DFT results

* BaMg2OsH8 [P42/mmc]: HSE06 theoretical band gap 3.31 eV